initially bare Ge(100), with buckled dimers (p(2×2)), then modified (added F: 7.8 per nm²), recoil ejection of F from the surface, kick along the outward normal to the F atom, which has 1 F-Ge bond to the surface and is outermost, 1.28 nm² cell at 0 K, one trajectory after a recoil of 5.425 eV
functional: r2SCAN molecular dynamics
greatest force pulling the F back: 3.95 eV/Å
rise of the F at the greatest force: 0.44 Å
angle of its flight from the normal (as the F comes clear): 6 degrees
kinetic energy of its lateral motion (as the F comes clear): 0.01 eV
kinetic energy of the slab (as the F comes clear): 0.23 eV
largest displacement in the slab (as the F comes clear): 0.43 Å